First-principles data

| compound | system | functional | remark | result |
|---|---|---|---|---|
| amorphous SiO2 surface with 4.1 OH nm⁻² | etch step (*O)2SiF2 + HF(g) → (*O)SiF3 + *OH (HF breaking the Si-O back bond; once the site has reacted with 1 HF), initial bond lengths at one Si site: Si–F 1.57 and 1.57 Å, Si–O 1.61 and 1.61 Å, cell area 1.45 nm² | r2SCAN+rVV10 | this method missed its lab check on barriers; one patch of a glass that a learned potential made; one site of one small amorphous model; the surface is metastable, as it has a lower form | activation energy from the adsorbed state 1.46 eV; transition-state energy vs. reactants at infinite separation 0.70 eV; transition-state energy relative to the final state, ETS − EFS 1.30 eV |
| otherwise clean Si(001)-2×1, with its top layer of Ge | reaction SiCl2* → SiCl* + Cl* (decomposition of an adsorbed fragment; the group's Cl moves to a surface Ge atom that is bonded to its site) bridging neighbouring atoms of two dimers in one row (Ge and Ge), 2.36 nm² cell | r2SCAN+rVV10 | this method missed its lab check on barriers; the reference surface relaxed to a lower form | activation energy Ea 0.73 eV; reverse barrier height Eb,rev 0.67 eV |
| Si(001) 2×1 surface without co-adsorbates | reaction F* + H* → HF(g) (recombinative desorption) at neighbouring atoms of two dimers in one row (Si-F and Si-H), surface supercell of 2.36 nm² | rev-vdW-DF2//r2SCAN+rVV10 | r2SCAN+rVV10 missed its lab check on barriers | activation energy Ea 2.45 eV; Ea,rev (from adsorbed products) 0.07 eV; overall energy barrier including desorption (largest rise from any state to a later one) 2.52 eV |
| (0001) surface of β-Si3N4 terminated by OH (6.0 nm⁻²) and NH (6.0 nm⁻²) | etch step (*N)SiF3 + HF(g) + H2O(g) → *NH + H2O(g) + SiF4(g) (HF breaking the last Si-N back bond, with H2O as the proton's relay; once the site has reacted with 2 HF), in-plane cell area of 1.50 nm² | r2SCAN+rVV10 | this method missed its lab check on barriers; the surface is metastable, as it has a lower form | activation energy from the adsorbed state 1.23 eV; relative TS energy (separated reactants = 0) -0.11 eV; Ea,rev (from adsorbed products) 1.68 eV |